Simulation summary

Compound & Symmetry & Functional & Result & experimental value \\
\hline
C54 TiGe2 & Fddd & GGA-PBE & crystal density 6.61 g cm⁻³; decomposition energy ΔEd (compound minus competing phases) -8 meV/atom; crystal binding energy relative to isolated atoms 4.67 eV per atom; N(EF) 0.36 per eV per atom & density = 6.69 g/cm³ (TiSi2 type, X-ray) \\
FeAsO4 & P3121 & GGA-PBE & crystal density 3.36 g cm⁻³; decomposition energy ΔEd (compound minus competing phases) -47 meV/atom; crystal binding energy relative to isolated atoms 4.60 eV per atom & FeAsO4 (monoclinic, P21/c): density = 4.32 g/cm³ (single crystal, specific gravity) \\
hexagonal Ge1 Ni3 Te2 & No. 194 & r²SCAN & crystal density 7.43 g cm⁻³; decomposition energy ΔEd (compound minus competing phases) -7 meV/atom; crystal binding energy relative to isolated atoms 3.98 eV per atom; N(EF) 0.54 per eV per atom & density = 7.89 g/cm³ (hexagonal, X-ray density) \\
orthorhombic Ag1 F8 Na5 Pd1 & No. 71 & r²SCAN & crystal density 4.02 g cm⁻³; decomposition energy ΔEd (compound minus competing phases) 52 meV/atom; crystal binding energy relative to isolated atoms 3.67 eV per atom & - \\
plumboselite (Pb3O2(SeO3)) & - & r2SCAN+rVV10 & crystal density 7.51 g cm⁻³; decomposition energy ΔEd (compound minus competing phases) 65 meV/atom; crystal binding energy relative to isolated atoms 4.08 eV per atom & density = 7.98 g/cm³ (orthorhombic, single crystal, calculated from X-ray cell) \\
triclinic P4 S14 & No. 2 & r2SCAN+D4 & crystal density 2.10 g cm⁻³; decomposition energy ΔEd (compound minus competing phases) 53 meV/atom & - \\
triclinic Ca1 H4 O6 & No. 2 & r²SCAN & crystal density 2.29 g cm⁻³; decomposition energy ΔEd (compound minus competing phases) 279 meV/atom; crystal binding energy relative to isolated atoms 3.52 eV per atom & Ca1 H4 O6 (α, monoclinic): density = 2.553 g/cm³ (X-ray density) \\
half-Heusler GdPdBi & - & r²SCAN & crystal density 10.31 g cm⁻³; decomposition energy ΔEd (compound minus competing phases) -138 meV/atom; crystal binding energy relative to isolated atoms 4.49 eV per atom & - \\
cubic Co1 Fe1 Ge1 Ru1 & No. 216 & r²SCAN & crystal density 9.57 g cm⁻³; decomposition energy ΔEd (compound minus competing phases) 47 meV/atom; crystal binding energy relative to isolated atoms 5.09 eV per atom; N(EF) 0.22 per eV per atom & - \\
K2CoBr4 & P21/m & r2SCAN+U & crystal density 3.22 g cm⁻³; decomposition energy ΔEd (compound minus competing phases) -17 meV/atom & - \\
cubic Br6 Os1 Pb2 & No. 225 & r2SCAN+rVV10 & crystal density 7.38 g cm⁻³; decomposition energy ΔEd (compound minus competing phases) 293 meV/atom; crystal binding energy relative to isolated atoms 3.10 eV per atom & - \\
trigonal Eu1 Na2 Pt2 & No. 164 & GGA-PBE & crystal density 7.86 g cm⁻³; decomposition energy ΔEd (compound minus competing phases) 218 meV/atom; crystal binding energy relative to isolated atoms 3.40 eV per atom; N(EF) 0.96 per eV per atom & - \\
Cs2PtTe2 & Immm & GGA-PBE & crystal density 5.99 g cm⁻³; decomposition energy ΔEd (compound minus competing phases) -32 meV/atom; crystal binding energy relative to isolated atoms 3.19 eV per atom & - \\
tetragonal Mn3 Ni6 Tl1 & No. 139 & r2SCAN+rVV10 & crystal density 9.23 g cm⁻³; decomposition energy ΔEd (compound minus competing phases) 158 meV/atom; crystal binding energy relative to isolated atoms 4.27 eV per atom; N(EF) 0.62 per eV per atom & - \\
CsBaBr3 & Cmcm & r²SCAN & crystal density 4.00 g cm⁻³; decomposition energy ΔEd (compound minus competing phases) 54 meV/atom; crystal binding energy relative to isolated atoms 3.64 eV per atom & CsBaBr3 (phase not stated): density = 3.8 g/cm³ (single crystal, Eu-doped) \\
zircon-type ScAsO4 & I41/amd & r²SCAN & crystal density 4.41 g cm⁻³; crystal binding energy relative to isolated atoms 5.51 eV per atom & - \\
tetragonal Ga1 V2 & No. 140 & GGA-PBE & crystal density 6.66 g cm⁻³; decomposition energy ΔEd (compound minus competing phases) 134 meV/atom; crystal binding energy relative to isolated atoms 4.52 eV per atom; N(EF) 0.89 per eV per atom & - \\
BaYCuSe3 & Cmcm & r²SCAN & crystal density 5.62 g cm⁻³; decomposition energy ΔEd (compound minus competing phases) -60 meV/atom; crystal binding energy relative to isolated atoms 4.79 eV per atom & - \\
tetragonal Eu1 Ge1 Li2 S4 & No. 121 & GGA-PBE & crystal density 3.66 g cm⁻³; decomposition energy ΔEd (compound minus competing phases) -13 meV/atom; crystal binding energy relative to isolated atoms 3.88 eV per atom & density = 3.694 g/cm³ (tetragonal, 173 K, calculated from X-ray cell) \\
MnTi6TeO16 & Pmmm & r2SCAN+U & crystal density 4.69 g cm⁻³; decomposition energy ΔEd (compound minus competing phases) 18 meV/atom & - \\
MnTaO3F & Cc & r2SCAN+U & crystal density 6.72 g cm⁻³ & - \\
cubic Al1 La2 Mg1 & No. 225 & r²SCAN & crystal density 4.67 g cm⁻³; decomposition energy ΔEd (compound minus competing phases) 24 meV/atom; crystal binding energy relative to isolated atoms 3.56 eV per atom; N(EF) 0.74 per eV per atom & - \\
orthorhombic Ca1 Co2 Mn1 O6 & No. 63 & r²SCAN & crystal density 4.58 g cm⁻³; decomposition energy ΔEd (compound minus competing phases) -26 meV/atom; crystal binding energy relative to isolated atoms 5.19 eV per atom & - \\
Cs2TeI5Br & I4mm & r2SCAN+rVV10 & crystal density 4.75 g cm⁻³; decomposition energy ΔEd (compound minus competing phases) 7 meV/atom; crystal binding energy relative to isolated atoms 2.42 eV per atom & - \\